First-principles data

transition-state theory on rev-vdW-DF2//r²SCAN+rVV10 gives the reaction RuO4 → RuO3* + O* at a full inhibitor layer of trimethylamine (bound by NMe3 → C3H8N* + ½ H2; 3.2 per nm²), less one molecule per cell, on bare ruthenium(0001) (in-plane cell area 1.57 nm², pressure of the gas 10 Pa) (remark: not checked against measurements; an unconfirmed saddle; its electronic state is in doubt; with estimated vibrations) a log10 of the net rate per site in s⁻¹, ignoring competing reactions (150 °C) of 4.3, a log10 of the net rate per site in s⁻¹, ignoring competing reactions (250 °C) of 4.2 and a log10 of the net rate per site in s⁻¹, ignoring competing reactions (350 °C) of 4.1.